NiCl adsorbed on Al/Ni-terminated NiAl(110) precovered with 7.5 Al(CH3) per nm² (0.94 nm² cell) was studied in rev-vdW-DF2 (remark: the layer rearranges into a higher form than its reference, and a lower one may exist; an adsorbed state may be short-lived), where its shortest bond from adsorbate Ni to surface Ni equals 2.46 Å, its shortest bond from adsorbate Ni to surface Al equals 2.49 Å, its shortest bond from adsorbate Cl to surface Al equals 2.38 Å and its Ni-Cl bond length within the adsorbate equals 2.35 Å.
Within rev-vdW-DF2, Ni(cyclo[CCHCHCHCH])(NO)* on the Ni(111) surface (remark: a ligand is bound by another atom than usual) is found to have a shortest bond from adsorbate Ni to surface Ni of 2.43 Å, a shortest bond from adsorbate C to surface Ni of 1.98 Å, a shortest bond from adsorbate N to surface Ni of 1.83 Å, a Ni-C bond length within the adsorbate of 1.89 Å, a longest C-C bond length within the adsorbate of 1.48 Å and a Ni-O bond length within the adsorbate of 1.92 Å.